DFT results

r2SCAN+rVV10 gives 3-atom Mn cluster on the clean buckled-dimer Si(100)-p(2×2) surface (most stable three-dimensional or standing geometry) (remark: may include a change of the surface itself; an atom lies within the surface; the heaped form may be barely stable, or a saddle) a shortest intracluster Mn–Mn distance of 2.51 Å, a shortest adsorbate–Si(surface) distance of 2.39 Å, a Bader net charge on the supported cluster (positive = electron-deficient) of 1.70 e, a net spin magnetization of the cluster by Hirshfeld partitioning of 3.2 Bohr magnetons and an energy to detach the cluster from the support with its shape held frozen (positive if bound) of 6.85 eV.

r2SCAN+rVV10 gives Mn_5 cluster on 1L-MoSe₂ (lowest in energy among the flat-lying isomers) (remark: the program warned about an electronic state) a shortest intracluster Mn–Mn distance of 2.58 Å, a shortest adsorbate–Se(surface) distance of 2.54 Å, a Bader net charge on the supported cluster (positive = electron-deficient) of 1.73 e, a net spin magnetization of the cluster by Hirshfeld partitioning of 4.6 Bohr magnetons and an energy to detach the cluster from the support with its shape held frozen (positive if bound) of 3.41 eV.